[RPBE//r2SCAN+rVV10] N-covered RuAl(110) at a coverage of 16.0 N atoms/nm², starting from the clean surface, 1.00 nm² slab cell (remark: a rebuilt layer, which a real surface needn't reach; r2SCAN+rVV10 missed its lab check on level shifts; r2SCAN+rVV10's magnetism here may be an artefact): work function Φ = 3.40 eV, work function change relative to the unmodified surface = -1.18 eV
[rev-vdW-DF2] NH₂ adlayer on the Al/Ir-terminated IrAl(110) surface, slab cell with a surface area of 1.02 nm² (remark: lies above a mixture of thinner and denser layers in rev-vdW-DF2): eΦ at an adsorbate coverage of 9.8 per nm² = 2.95 eV, mean atoms-in-molecules (Bader) net charge per adsorbate at 9.8 per square nanometre = -0.64 e
[r2SCAN+rVV10] TiN(100) (clean surface), inhibitor layer of benzotriazole (bound by benzotriazole → C6H4N3* + ½ H2), 1.78 nm² surface unit cell, packing density 0.6 molecules/nm² (remark: its electronic state is in doubt): work function Φ = 3.25 eV
[rev-vdW-DF2] layer of adsorbed C5H5 on the Co/Si-terminated CoSi(100) slab, slab cell with a surface area of 1.17 nm²: eΦ at an adsorbate coverage of 3.4 per nm² = 4.20 eV, mean atoms-in-molecules (Bader) net charge per adsorbate at 3.4 per square nanometre = -0.62 e, eΦ at an adsorbate coverage of 4.3 per nm² = 4.50 eV, mean atoms-in-molecules (Bader) net charge per adsorbate at 4.3 per square nanometre = -0.55 e, eΦ at an adsorbate coverage of 5.1 per nm² = 4.46 eV, mean atoms-in-molecules (Bader) net charge per adsorbate at 5.1 per square nanometre = -0.18 e
[rev-vdW-DF2] atomic oxygen overlayer on the iridium (211) surface, slab cell with a surface area of 1.09 nm²: eΦ at an adsorbate coverage of 14.6 per nm² = 7.11 eV, mean atoms-in-molecules (Bader) net charge per adsorbate at 14.6 per square nanometre = -0.69 e, eΦ at an adsorbate coverage of 16.4 per nm² = 7.49 eV, mean atoms-in-molecules (Bader) net charge per adsorbate at 16.4 per square nanometre = -0.68 e
[rev-vdW-DF2] adsorption layer of CH₃O on the molybdenum/nitrogen-terminated (001) facet of beta-phase Mo₂N, slab cell with a surface area of 1.08 nm²: eΦ at an adsorbate coverage of 9.3 per nm² = 3.48 eV, mean atoms-in-molecules (Bader) net charge per adsorbate at 9.3 per square nanometre = -0.51 e, eΦ at an adsorbate coverage of 11.1 per nm² = 3.59 eV, mean atoms-in-molecules (Bader) net charge per adsorbate at 11.1 per square nanometre = -0.47 e
[r2SCAN+rVV10] pristine Ru(0001), inhibitor layer of butylamine (bound by BuNH2 → C4H10N* + ½ H2), 1.57 nm² surface unit cell, packing density 0.6 molecules/nm²: work function Φ = 4.24 eV
[r2SCAN+rVV10] pseudomorphic Os on Re(0001), 2 monolayers: work function Φ = 5.37 eV, d_min between first-ML atoms and substrate Re = 2.69 Å, first-layer Bader charge per atom = -0.04 e, top-layer spin magnetic moment per atom (Hirshfeld, absolute value) = 0.00 μB, d-band center of the top layer relative to the Fermi level = -1.64 eV
[rev-vdW-DF2] surface-bound HCOO on the (111) facet of molybdenum, slab cell with a surface area of 1.2 nm² (remark: the surface itself rearranges; a forced packing, past saturation): eΦ at an adsorbate coverage of 12.5 per nm² = 6.20 eV, mean atoms-in-molecules (Bader) net charge per adsorbate at 12.5 per square nanometre = -0.82 e
[r2SCAN+rVV10] pristine W(110), inhibitor layer of (dimethylamino)trimethylsilane (bound by SiMe3(NMe2) → SiC5H14N* + ½ H2), 1.48 nm² surface unit cell, packing density 0.7 molecules/nm²: work function Φ = 3.86 eV
[rev-vdW-DF2] atomic P overlayer on the Ni-Si co-terminated (111) face of NiSi, slab cell with a surface area of 1.16 nm²: eΦ at an adsorbate coverage of 13.8 per nm² = 4.78 eV, mean atoms-in-molecules (Bader) net charge per adsorbate at 13.8 per square nanometre = -0.33 e, eΦ at an adsorbate coverage of 15.5 per nm² = 4.54 eV, mean atoms-in-molecules (Bader) net charge per adsorbate at 15.5 per square nanometre = -0.23 e
[rev-vdW-DF2] OH adlayer on Al-terminated Al₃Ti(110), slab cell with a surface area of 1.4 nm² (remark: the surface itself rearranges; lies above a mixture of thinner and denser layers in rev-vdW-DF2): eΦ at an adsorbate coverage of 6.4 per nm² = 3.40 eV, eΦ at an adsorbate coverage of 8.6 per nm² = 3.07 eV, mean atoms-in-molecules (Bader) net charge per adsorbate at 8.6 per square nanometre = -0.93 e
[PBEsol on rescaled r2SCAN geometries] niobium monoarsenide (space group I4₁md, #109), free-standing 0.52 nm thick (100) film, 3 monolayers (remark: this method missed its lab check on elements' work functions): work function = 4.53 eV
[r2SCAN+rVV10] Br-covered Cu(110) at a coverage of 5.6 Br atoms/nm², starting from the clean surface, 0.72 nm² slab cell (remark: this method missed its lab check on level shifts): work function Φ = 5.68 eV, work function change relative to the unmodified surface = 1.14 eV
[rev-vdW-DF2] CH₃C adlayer on Si-terminated CoSi₂(111), slab cell with a surface area of 1.12 nm² (remark: lies above a mixture of thinner and denser layers in rev-vdW-DF2): eΦ at an adsorbate coverage of 1.8 per nm² = 4.20 eV, mean atoms-in-molecules (Bader) net charge per adsorbate at 1.8 per square nanometre = -0.80 e
[r2SCAN+rVV10] pseudomorphic Al film on Rh(100), θ = 3 ML: work function Φ = 4.34 eV, d_min between first-ML atoms and substrate Rh = 2.53 Å, first-layer Bader charge per atom = 1.49 e, top-layer spin magnetic moment per atom (Hirshfeld, absolute value) = 0.00 μB
[r2SCAN+rVV10] pseudomorphic Mo film on Au(110), θ = 3 ML: work function Φ = 4.19 eV, d_min between first-ML atoms and substrate Au = 2.91 Å, first-layer Bader charge per atom = 0.50 e, top-layer spin magnetic moment per atom (Hirshfeld, absolute value) = 0.00 μB, d-band center of the top layer relative to the Fermi level = -0.15 eV
[rev-vdW-DF2] Pt-adsorbed PtSi(011) (Si termination, axis order b < a < c), slab cell with a surface area of 1.58 nm²: eΦ at an adsorbate coverage of 0.6 per nm² = 5.04 eV, mean atoms-in-molecules (Bader) net charge per adsorbate at 0.6 per square nanometre = -0.84 e
[rev-vdW-DF2] an adlayer of acac on Al/Co-terminated CoAl(110), 0.91 nm² cell, acac: acetylacetonate: eΦ at an adsorbate coverage of 1.1 per nm² = 4.14 eV, mean atoms-in-molecules (Bader) net charge per adsorbate at 1.1 per square nanometre = -1.84 e
[rev-vdW-DF2] an adlayer of atomic Si on Si-terminated NbSi2(10-12), 1.53 nm² cell: eΦ at an adsorbate coverage of 0.7 per nm² = 5.04 eV, mean atoms-in-molecules (Bader) net charge per adsorbate at 0.7 per square nanometre = 0.04 e, eΦ at an adsorbate coverage of 7.8 per nm² = 4.78 eV, mean atoms-in-molecules (Bader) net charge per adsorbate at 7.8 per square nanometre = -0.09 e, eΦ at an adsorbate coverage of 9.8 per nm² = 4.77 eV, mean atoms-in-molecules (Bader) net charge per adsorbate at 9.8 per square nanometre = -0.04 e
[RPBE on rescaled r2SCAN geometries] TaN (space group P-6m2), free-standing 1.27 nm thick (10-10) film, 10 atomic layers, unlike faces with the top one Ta-terminated (remark: this method missed its lab check on elements' work functions): WF (avg. of top and bottom faces) = 5.19 eV
[r2SCAN+rVV10] coherent epitaxial Os layer on clean TaC(100), 1-monolayer film: work function Φ = 4.24 eV, d_min between first-ML atoms and substrate C = 1.91 Å, first-layer Bader charge per atom = -0.32 e, top-layer spin magnetic moment per atom (Hirshfeld, absolute value) = 0.00 μB, d-band center of the top layer relative to the Fermi level = -1.09 eV
[PBEsol on rescaled r2SCAN geometries] CuAl2 (space group I4/mcm), free-standing 1.35 nm diameter [100] nanowire, 60 atoms per repeat, as Al40Cu20 (remark: this method missed its lab check on elements' work functions; partly reconstructed from the ideal cut): work function = 4.38 eV
[RPBE on rescaled r2SCAN geometries] metallic silver (space group Fm3̄m, #225), free-standing 1.31 nm diameter [111] nanowire, periodic cell containing 55 atoms (remark: this method missed its lab check on elements' work functions): work function = 4.00 eV